The (100) surface of AgSbS2 (P2/c) (9.8 Å film) was studied in MACE-MPA-0 (machine-learned potential), where its surface energy γ equals 0.1 J/m^2.

Within MACE-MPA-0 (machine-learned potential), CsAlH2 (Cmcm) is found to have a volume per atom of 24 Å³ per atom.